Calculated properties

We ran LAK on r2SCAN geometries on an In atom (bonded to 6 O; 3.94 Å from the defect) at an O vacancy (charge 0; the missing O was bonded to 2 In and 1 Ga; nearest metals In at 2.4 Å, In at 2.5 Å, Ga at 3.1 Å, Ga at 3.4 Å and In at 3.5 Å) in amorphous InGaZnO4 of low density (5.24 g/cm³) (remark: such values missed their lab check, which had only other elements; a learned potential made the glass) and found that its ¹¹⁵In NMR quadrupolar coupling parameter C_Q is 142 MHz.